First-principles data

Crystal; Symmetry; Case; Method; Remark; Result
MgCd2Zn3O6; P3m1; -1% biaxial strain in the (0001) plane; DFT-LDA; doubtful; shortest O nearest-neighbour distance 1.902 Å
GaNbO4; C2/m, No. 12; -; GGA-PBEsol; -; "shortest O nearest-neighbour distance 1.798 Å; maximum distance from O to its first-shell neighbors 2.178 Å"
BiSbAs2O8; Pm, No. 6; -; rVV10; -; "shortest O nearest-neighbour distance 1.702 Å; maximum distance from O to its first-shell neighbors 1.747 Å"
ZrTi3O8; C2/m, No. 12; -; DFT-LDA; -; "shortest O nearest-neighbour distance 1.921 Å; maximum distance from O to its first-shell neighbors 2.065 Å"
monoclinic Ag2CO3; -; -; r²SCAN; -; "shortest O nearest-neighbour distance 1.288 Å; maximum distance from O to its first-shell neighbors 1.302 Å"
rhombohedral perovskite KNbO3; -; -1% biaxial strain in the (0001) plane; GGA-PBE; doubtful; "shortest O nearest-neighbour distance 1.881 Å; maximum distance from O to its first-shell neighbors 1.881 Å"
tetragonal BaTiO3; P4mm, No. 99; +2% uniaxial strain along [100], other dimensions held; r²SCAN; doubtful; shortest O nearest-neighbour distance 1.814 Å
MgZnO2; Cm, No. 8; -; GGA-PBEsol; -; "shortest O nearest-neighbour distance 1.963 Å; maximum distance from O to its first-shell neighbors 1.995 Å"
monoclinic LaTaO4; P21/c; -; r²SCAN; -; "shortest O nearest-neighbour distance 1.922 Å; maximum distance from O to its first-shell neighbors 2.045 Å"
monoclinic AlNbO4; -; -; GGA-PBEsol; -; "shortest O nearest-neighbour distance 1.795 Å; maximum distance from O to its first-shell neighbors 2.182 Å"
MgTiO3; C2/m, No. 12; -; GGA-PBEsol; -; "shortest O nearest-neighbour distance 1.750 Å; maximum distance from O to its first-shell neighbors 2.266 Å"
Li5TaO5; C2/m, No. 12; -; GGA-PBE; -; "shortest O nearest-neighbour distance 1.949 Å; maximum distance from O to its first-shell neighbors 2.137 Å"
TiV3O8; P2/m, No. 10; -; r²SCAN; -; "shortest O nearest-neighbour distance 1.881 Å; maximum distance from O to its first-shell neighbors 2.004 Å"
clinopyroxene MgGeO3; -; +4.5% uniaxial strain along [001]; GGA-PBE; doubtful; shortest O nearest-neighbour distance 1.733 Å
SiO2; C2/c; -; GGA-PBEsol; -; "shortest O nearest-neighbour distance 1.610 Å; maximum distance from O to its first-shell neighbors 1.622 Å"
Si2COS; Cc; -; GGA-PBEsol; -; "shortest O nearest-neighbour distance 1.639 Å; maximum distance from O to its first-shell neighbors 1.663 Å"